Calculated properties

We ran RPBE on interstitial boron at the coincidence interface of NiAl(110) and wurtzite AlN(000-1) with N termination (one solute atom per 0.93 nm², matched at 8:11 surface cells, rotated by 12.4°, AlN strained by 3.7% and -2.7%) (remark: not checked against measurements; an idealized interface, with no sites tried inside the AlN) and found that its segregation energy from an interstitial site in bulk NiAl (negative if bound) (most stable site) is -2.54 eV.
We ran PBEsol on the interstitially O-doped asymmetric Σ75 52.2° (3 -4 0)/(2 -11 10) GB of CsCl-type NiAl (site ranked 73 of 141 from the most stable by a learned potential, 0.81 solute atoms per nm²) (remark: not checked against measurements; counted from an added atom in the bulk, though it's lower there on a host's site; it moved off that site as it relaxed; may depend on the cell's size) and found that its segregation energy from an interstitial site in bulk NiAl (negative if bound) is -1.33 eV.